Computed values

Task: estimate the CHGNet 0.3.0 (machine-learned potential) result for ordered ZnS0.75Se0.25 [P3m1] ((11-20) in-plane biaxial strain of +0.5%).
Answer: volume 21.1 Å³ per atom